a mean-field microkinetic model on optB88-vdW//rev-vdW-DF2 (worse than guessing on published processes) predicts that thermal ALD of Cu on Cu(111) from Cu(P(CH3)3)Cp, then O2, then H2 (doses: 10 Pa for 2 s then 100 Pa for 10 s then 100 Pa for 10 s, with 5 s purges) (remark: this model missed its lab check; the precursor already loosens a ligand as it lands; the model has no sink for the precursor's carbon, so any that stays limits growth; no sign that the precursor is stable; saturation is unsure, as dense layers rebuild the surface) has a highest temperature of the ALD window, scanned from 50 to 400 °C of 400 °C.

a mean-field microkinetic model on r2SCAN+rVV10//rev-vdW-DF2 (worse than guessing on published processes) predicts that thermal ALD of Pt on Pt(111) from Pt(CH2CHCH2)2, then HI, then H2 (doses: 10 Pa for 2 s then 100 Pa for 10 s then 100 Pa for 10 s, with 5 s purges) (remark: this model missed its lab check; the precursor already loosens a ligand as it lands; the model has no sink for the precursor's carbon, so any that stays limits growth; no sign that the precursor is stable; the window has gaps; near this end, growth that counts as self-limited may still rise with the dose) has a highest temperature of the ALD window, scanned from 50 to 400 °C of 400 °C.

a mean-field microkinetic model on RPBE//rev-vdW-DF2 (worse than guessing on published processes) gives thermal atomic layer deposition of rhodium on Rh(211) by sequential exposure to CpRh(CO)2, O3 and H2 (doses: 10 Pa for 2 s then 100 Pa for 10 s then 100 Pa for 10 s, with 5 s purges) (remark: this model missed its lab check; every site acts as a step edge in the model; the precursor already loosens a ligand as it lands; the model has no sink for the precursor's carbon, so any that stays limits growth; no sign that the precursor is stable; saturation is unsure, as dense layers rebuild the surface; the window has gaps; near this end, the outcome rests on a by-product's vapour pressure, which is very unsure) a highest temperature of the ALD window, scanned from 50 to 400 °C of 375 °C.

a mean-field microkinetic model on r2SCAN+rVV10//rev-vdW-DF2 (worse than guessing on published processes) predicts that thermal ALD of Ir on Ir(100) from Ir(EtCp)(cod), then NH3 (doses: 10 Pa for 2 s then 100 Pa for 10 s, with 5 s purges, cod: 1,5-cyclooctadiene) (remark: this model missed its lab check; the model has no sink for the precursor's carbon, so any that stays limits growth; no sign that the precursor is stable) has a highest temperature of the ALD window, scanned from 50 to 400 °C of 400 °C.

a mean-field microkinetic model on rev-vdW-DF2 (worse than guessing on published processes) gives thermal ALD of W on W(110) from WH2Cp2, then O3, then H2 (doses: 10 Pa for 2 s then 100 Pa for 10 s then 100 Pa for 10 s, with 5 s purges) (remark: this model missed its lab check; the precursor already loosens a ligand as it lands; the model has no sink for the precursor's carbon, so any that stays limits growth; no sign that the precursor is stable; saturation is unsure, as dense layers rebuild the surface; rests on which adsorbates are assumed to crowd each other; the precursor may go on decomposing, so the real window may end far lower; the film may be impure) a highest temperature of the ALD window, scanned from 50 to 400 °C of 400 °C.

a mean-field microkinetic model on RPBE//rev-vdW-DF2 (worse than guessing on published processes) gives the thermal ALD cycle TiI4 → purge → SiH4 → purge → H2 → purge for Ti5Si3 on the Si/Ti-terminated (0001) surface of Ti5Si3 (doses: 10 Pa for 2 s then 100 Pa for 10 s then 100 Pa for 10 s, with 5 s purges) (remark: this model missed its lab check) a highest temperature of the ALD window, scanned from 50 to 400 °C of 225 °C.